Calculated properties

r²SCAN with spin–orbit coupling run on C16H14N2OS2 (C2) finished: spin-orbit-induced spin splitting in the valence band = 0.00 meV, magnitude of the conduction-band spin splitting = 0.00 meV
r²SCAN with spin–orbit coupling run on KBrCl (C2/m) finished: spin-orbit-induced spin splitting in the valence band = 0.00 meV, coefficient α of the SOC-induced valence-band spin splitting = 0.00 eV Å, magnitude of the conduction-band spin splitting = 0.00 meV, coefficient α of the linear-in-k spin splitting in the conduction band = 0.00 eV Å
r²SCAN with spin–orbit coupling run on K4Hf5O12 (P-3m1) finished: spin-orbit-induced spin splitting in the valence band = 0.00 meV, coefficient α of the SOC-induced valence-band spin splitting = 0.00 eV Å, magnitude of the conduction-band spin splitting = 0.00 meV, coefficient α of the linear-in-k spin splitting in the conduction band = 0.00 eV Å
r²SCAN with spin–orbit coupling run on CaSb3F15 (P212121) finished: spin-orbit-induced spin splitting in the valence band = 0.00 meV, magnitude of the conduction-band spin splitting = 8 meV
r²SCAN with spin–orbit coupling run on Cs2TlSbF6 (R3) finished: spin-orbit-induced spin splitting in the valence band = 10 meV, coefficient α of the SOC-induced valence-band spin splitting = 0.18 eV Å, magnitude of the conduction-band spin splitting = 160 meV, coefficient α of the linear-in-k spin splitting in the conduction band = 0.85 eV Å
r²SCAN with spin–orbit coupling run on AcAgOSe (P4/nmm) finished: spin-orbit-induced spin splitting in the valence band = 0.00 meV, coefficient α of the SOC-induced valence-band spin splitting = 0.00 eV Å, magnitude of the conduction-band spin splitting = 0.00 meV, coefficient α of the linear-in-k spin splitting in the conduction band = 0.00 eV Å
r²SCAN with spin–orbit coupling run on silicon monotelluride (C2) finished: spin-orbit-induced spin splitting in the valence band = 0.00 meV, magnitude of the conduction-band spin splitting = 68 meV
r²SCAN with spin–orbit coupling run on orthorhombic ZnSb (Pbca) finished: spin-orbit-induced spin splitting in the valence band = 0.00 meV, coefficient α of the SOC-induced valence-band spin splitting = 0.00 eV Å, magnitude of the conduction-band spin splitting = 0.00 meV, coefficient α of the linear-in-k spin splitting in the conduction band = 0.00 eV Å
r²SCAN with spin–orbit coupling run on KNa3Cu2As2 (Pm) finished: spin-orbit-induced spin splitting in the valence band = 0.00 meV, coefficient α of the SOC-induced valence-band spin splitting = 0.09 eV Å, magnitude of the conduction-band spin splitting = 0.00 meV, coefficient α of the linear-in-k spin splitting in the conduction band = 0.14 eV Å
r²SCAN with spin–orbit coupling run on ordered Hf0.5Ti0.5S3 (Pm) finished: spin-orbit-induced spin splitting in the valence band = 0.00 meV, magnitude of the conduction-band spin splitting = 0.00 meV
r²SCAN with spin–orbit coupling run on C18H12Br2S4 (P2_1/c) finished: spin-orbit-induced spin splitting in the valence band = 0.00 meV, coefficient α of the SOC-induced valence-band spin splitting = 0.00 eV Å, magnitude of the conduction-band spin splitting = 0.00 meV, coefficient α of the linear-in-k spin splitting in the conduction band = 0.00 eV Å
r²SCAN with spin–orbit coupling run on Sr2Sn(Se4)(OH)6·6H2O (P-1) finished: spin-orbit-induced spin splitting in the valence band = 0.00 meV, coefficient α of the SOC-induced valence-band spin splitting = 0.00 eV Å, magnitude of the conduction-band spin splitting = 0.00 meV, coefficient α of the linear-in-k spin splitting in the conduction band = 0.00 eV Å
r²SCAN with spin–orbit coupling run on Sr3ScAs3 (Pnma) finished: spin-orbit-induced spin splitting in the valence band = 0.00 meV, coefficient α of the SOC-induced valence-band spin splitting = 0.00 eV Å, magnitude of the conduction-band spin splitting = 0.00 meV, coefficient α of the linear-in-k spin splitting in the conduction band = 0.00 eV Å
r²SCAN with spin–orbit coupling run on Tl2PdI2Br4 (C2/m) finished: spin-orbit-induced spin splitting in the valence band = 0.00 meV, coefficient α of the SOC-induced valence-band spin splitting = 0.00 eV Å, magnitude of the conduction-band spin splitting = 0.00 meV, coefficient α of the linear-in-k spin splitting in the conduction band = 0.00 eV Å
r²SCAN with spin–orbit coupling run on KCa(NH2)3 (P2_1/c) finished: spin-orbit-induced spin splitting in the valence band = 0.00 meV, coefficient α of the SOC-induced valence-band spin splitting = 0.00 eV Å, magnitude of the conduction-band spin splitting = 0.00 meV, coefficient α of the linear-in-k spin splitting in the conduction band = 0.00 eV Å
r²SCAN with spin–orbit coupling run on ZnTiF6 (Fm-3m) finished: spin-orbit-induced spin splitting in the valence band = 0.00 meV, coefficient α of the SOC-induced valence-band spin splitting = 0.00 eV Å, magnitude of the conduction-band spin splitting = 0.00 meV, coefficient α of the linear-in-k spin splitting in the conduction band = 0.00 eV Å